MoCo<sub>3</sub>Pt<sub>4</sub> (I4/mmm, tetragonal)
functional: DFT-PBEsol
formation enthalpy: -0.1 eV per atom

PtNb<sub>2</sub>S<sub>6</sub> (C2/m, monoclinic)
functional: r²SCAN+D3(BJ)
formation enthalpy: -1.0 eV per atom

HgGeH<sub>6</sub> (Fm-3m, cubic)
functional: DFT-HSE06
remark: doubtful: it includes the strain energy of another functional's geometry
formation enthalpy: 0.4 eV per atom

Ta4Mo3 (I4/mmm)
functional: PET-OMat-S (machine-learned potential)
formation enthalpy: -0.2 eV per atom

Hg2CuTi-type Ti<sub>2</sub>FeGa
functional: DFT-r2SCAN
formation enthalpy: -0.1 eV per atom

TlGa<sub>2</sub> (I4/mmm, tetragonal)
functional: SevenNet-l3i5 (machine-learned potential)
formation enthalpy: 0.1 eV per atom

AsN<sub>2</sub>F<sub>5</sub> (Immm, orthorhombic)
functional: rev-vdW-DF2
formation enthalpy: -1.5 eV per atom

CrIr<sub>2</sub> (Cmcm, orthorhombic)
functional: SevenNet-0 (machine-learned potential)
formation enthalpy: -0.2 eV per atom